Computed values

[harmonic transition-state theory on optB88-vdW//rev-vdW-DF2] elementary step HCOO* + * → CO₂* + H* on Ir(111) (remark: the same calculation in rev-vdW-DF2 missed its lab check on barriers): lg(k_fwd/s⁻¹) at 200 °C = 1.4, lg(k_fwd/s⁻¹) at 300 °C = 3.5, lg(k_fwd/s⁻¹) at 400 °C = 4.9, log10 of the site-normalized backward rate constant in s⁻¹ at unit coverages, 300 °C = 1.2
[harmonic transition-state theory on rev-vdW-DF2] reaction MoI₄* + SiH₃* → MoI₃* + SiH₃I* on the Si-terminated Mo₃Si(110) surface (remark: this method missed its lab check on barriers; a lower minimum lies just before the saddle; only an estimate, as no saddle converged): log10 of the forward reaction rate per site in s⁻¹ at unit coverages and 200 °C = 1.4, log10 of the forward reaction rate per site in s⁻¹ at unit coverages and 300 °C = 3.5, log10 of the forward reaction rate per site in s⁻¹ at unit coverages and 400 °C = 4.9
[harmonic transition-state theory on RPBE//rev-vdW-DF2] reaction H₂* + Cl* → HCl* + H* on Ni/Si-terminated NiSi(111): log10 of the forward reaction rate per site in s⁻¹ at unit coverages and 200 °C = -4.6, log10 of the forward reaction rate per site in s⁻¹ at unit coverages and 300 °C = -2.3, log10 of the forward reaction rate per site in s⁻¹ at unit coverages and 400 °C = -0.7, log10 of the site-normalized backward rate constant in s⁻¹ at unit coverages, 300 °C = 6.9
[harmonic transition-state theory on r2SCAN+rVV10//rev-vdW-DF2] the reaction TaNBr3* + H* → TaNBr2* + HBr* on N-terminated ε-TaN(10-11) (remark: the same calculation in rev-vdW-DF2 missed its lab check on barriers; only an estimate, as no saddle converged): log10 of the forward reaction rate per site in s⁻¹ at unit coverages and 200 °C = -12.3, log10 of the forward reaction rate per site in s⁻¹ at unit coverages and 300 °C = -7.7, log10 of the forward reaction rate per site in s⁻¹ at unit coverages and 400 °C = -4.5, log10 of the site-normalized backward rate constant in s⁻¹ at unit coverages, 300 °C = 10.4
[harmonic transition-state theory on RPBE//rev-vdW-DF2] the reaction CHNH* → HCN* + H* on Al-terminated Al3Ta(110): lg(k_fwd/s⁻¹) at 200 °C = -4.8, lg(k_fwd/s⁻¹) at 300 °C = -1.8, lg(k_fwd/s⁻¹) at 400 °C = 0.4, log10 of the site-normalized backward rate constant in s⁻¹ at unit coverages, 300 °C = 4.3
[harmonic transition-state theory on optB88-vdW//rev-vdW-DF2] the reaction Ti(N(CH3)2)2(NH)Cl* → Ti(N(CH3)2)2NCl* + H* on N/Ti-terminated TiN(100) (remark: the same calculation in rev-vdW-DF2 missed its lab check on barriers): lg(k_fwd/s⁻¹) at 200 °C = -3.8, lg(k_fwd/s⁻¹) at 300 °C = -0.9, lg(k_fwd/s⁻¹) at 400 °C = 1.1, log10 of the site-normalized backward rate constant in s⁻¹ at unit coverages, 300 °C = 5.2
[harmonic transition-state theory on r2SCAN+rVV10//rev-vdW-DF2] the reaction SiCl4* → SiCl3* + Cl* on Ni-terminated δ-Ni2Si(100) (axes b < a < c) (remark: the same calculation in rev-vdW-DF2 missed its lab check on barriers; the saddle is mainly another motion than the bond's breaking): lg(k_fwd/s⁻¹) at 200 °C = 7.9, lg(k_fwd/s⁻¹) at 300 °C = 8.7, lg(k_fwd/s⁻¹) at 400 °C = 9.3, log10 of the site-normalized backward rate constant in s⁻¹ at unit coverages, 300 °C = -1.9, log₁₀ of the surface reaction probability per collision from the gas phase at 300 °C = 0.0
[harmonic transition-state theory on r2SCAN+rVV10//rev-vdW-DF2] the reaction SiH3OC(CH3)(CHC(CH3)(O))* → acac* + SiH3* on Co(0001), acac: acetylacetonate (remark: the same calculation in rev-vdW-DF2 missed its lab check on barriers; a lower, chelated state may have been missed; the path may rise further; it probably has a faster way to split; only an estimate, as no saddle converged; further bonds break past the saddle): lg(k_fwd/s⁻¹) at 200 °C = 9.6, lg(k_fwd/s⁻¹) at 300 °C = 10.1, lg(k_fwd/s⁻¹) at 400 °C = 10.4
[harmonic transition-state theory on RPBE//rev-vdW-DF2] the reaction NCCN* → 2 CN* on Rh(211): lg(k_fwd/s⁻¹) at 200 °C = 9.2, lg(k_fwd/s⁻¹) at 300 °C = 9.8, lg(k_fwd/s⁻¹) at 400 °C = 10.3, log10 of the site-normalized backward rate constant in s⁻¹ at unit coverages, 300 °C = -5.7
[harmonic transition-state theory on rev-vdW-DF2] reaction Ru(EtCp)2* → Ru(EtCp)* + (EtCp)* on Ru(0001) precovered with 3.8 NH per nm², supercell area of 1.59 nm² (remark: this method missed its lab check on clean surfaces' barriers; a lower path, on which other bonds change too, may exist; the path may rise further; only an estimate, as no saddle converged; may be too fast, as any rise to the separated fragments isn't counted): lg(k_fwd/s⁻¹) at 200 °C = -5.9, lg(k_fwd/s⁻¹) at 300 °C = -2.5, lg(k_fwd/s⁻¹) at 400 °C = 0.0, log10(reaction probability per collision from the gas) at 300 °C, site blocking by the layer ignored = -11.6
[harmonic transition-state theory on optB88-vdW//rev-vdW-DF2] SiClN(CH₃)₂* → SiN(CH₃)₂* + Cl* on the Si-terminated TaSi₂(101̄2) surface (remark: the same calculation in rev-vdW-DF2 missed its lab check on barriers): lg(k_fwd/s⁻¹) at 200 °C = 6.5, lg(k_fwd/s⁻¹) at 300 °C = 7.8, lg(k_fwd/s⁻¹) at 400 °C = 8.6, log10 of the site-normalized backward rate constant in s⁻¹ at unit coverages, 300 °C = 5.6
[harmonic transition-state theory on rev-vdW-DF2] the reaction Si3H8* → SiH3SiH2SiH2* + H* on Si-terminated C49-TiSi2(021) (axes a < c < b) (remark: this method missed its lab check on barriers; an adsorbate has partly split; the barrier may be too low, as DFT didn't follow the whole path): lg(k_fwd/s⁻¹) at 200 °C = 11.5, lg(k_fwd/s⁻¹) at 300 °C = 11.8, lg(k_fwd/s⁻¹) at 400 °C = 12.0
[harmonic transition-state theory on r2SCAN+rVV10//rev-vdW-DF2] the reaction HCl* → Cl* + H* on Si-terminated MnP-type RhSi(011) (axes b < a < c) (remark: the same calculation in rev-vdW-DF2 missed its lab check on barriers): lg(k_fwd/s⁻¹) at 200 °C = 11.2, lg(k_fwd/s⁻¹) at 300 °C = 11.4, lg(k_fwd/s⁻¹) at 400 °C = 11.5, log10 of the site-normalized backward rate constant in s⁻¹ at unit coverages, 300 °C = -0.1, log₁₀ of the surface reaction probability per collision from the gas phase at 300 °C = -0.1
[harmonic transition-state theory on r2SCAN+rVV10//rev-vdW-DF2] conversion of surface-bound SiHN(C(CH₃)(NCH(CH₃)₂))(CH(CH₃)₂) to surface-bound SiN(C(CH₃)(NCH(CH₃)₂))(CH(CH₃)₂) plus one hydrogen adatom on the cobalt/silicon-terminated (110) face of CoSi₂ (remark: the same calculation in rev-vdW-DF2 missed its lab check on barriers; the saddle has no imaginary mode on a rigid slab; the surface itself rearranges): lg(k_fwd/s⁻¹) at 200 °C = 5.1, lg(k_fwd/s⁻¹) at 300 °C = 6.6, lg(k_fwd/s⁻¹) at 400 °C = 7.6, log10 of the site-normalized backward rate constant in s⁻¹ at unit coverages, 300 °C = 0.6
[harmonic transition-state theory on optB88-vdW//rev-vdW-DF2] reaction Ni(CH2CHCH)(Cp)* → Ni(Cp)* + CH2CHCH* on Al/Ni-terminated NiAl(110) (remark: the same calculation in rev-vdW-DF2 missed its lab check on barriers): lg(k_fwd/s⁻¹) at 200 °C = 12.6, lg(k_fwd/s⁻¹) at 300 °C = 12.6, lg(k_fwd/s⁻¹) at 400 °C = 12.6, log10 of the site-normalized backward rate constant in s⁻¹ at unit coverages, 300 °C = 9.6
[harmonic transition-state theory on r2SCAN+rVV10//rev-vdW-DF2] the reaction Mo(N(CH3)2)(NH3)* → Mo(NH3)* + N(CH3)2* on Mo/N-terminated β-Mo2N(001) (remark: the same calculation in rev-vdW-DF2 missed its lab check on barriers): lg(k_fwd/s⁻¹) at 200 °C = 5.2, lg(k_fwd/s⁻¹) at 300 °C = 6.7, lg(k_fwd/s⁻¹) at 400 °C = 7.8, log10 of the site-normalized backward rate constant in s⁻¹ at unit coverages, 300 °C = 10.1